bare W(110), reaction [C6H5N]H* + Mo(NtBu)2(NMe2)2 → [C6H5N]Mo(NtBu)2(NMe2)* + HNMe2 (Mo(NtBu)2(NMe2)2 = bis(tert-butylimido)bis(dimethylamido)molybdenum) at a full inhibitor layer of aniline (bound by aniline → C6H6N* + ½ H2; 2.7 per nm²), less one molecule per cell,, 1.48 nm² cell, gas at 10 Pa
functional: transition-state theory on optB88-vdW//r2SCAN+rVV10
remark: not checked against measurements; with estimated vibrations
log10 of the net rate per site in s⁻¹, ignoring competing reactions (150 °C): 0.8
log10 of the net rate per site in s⁻¹, ignoring competing reactions (250 °C): -0.6
log10 of the net rate per site in s⁻¹, ignoring competing reactions (350 °C): -1.5

a-HfO2 with a surface OH coverage of 6.7 per nm², reaction [C3H4F3S]* + Hf(NMe2)4 → NMe2* + [C3H4F3S]Hf(NMe2)3 (Hf(NMe2)4 = tetrakis(dimethylamido)hafnium) at a full inhibitor layer of CF3C2H4SH (bound by CF3C2H4SH + OH* → C3H4SF3* + H2O; 3.3 per nm²), 1.19 nm² supercell, gas pressure 10 Pa
functional: transition-state theory on optB88-vdW//r2SCAN+rVV10
remark: not checked against measurements; from a constrained structure, not a true saddle; one patch of a glass that a learned potential made; with estimated vibrations
log10 of the net rate per site in s⁻¹, ignoring competing reactions (150 °C): -17.8
log10 of the net rate per site in s⁻¹, ignoring competing reactions (250 °C): -16.0
log10 of the net rate per site in s⁻¹, ignoring competing reactions (350 °C): -14.7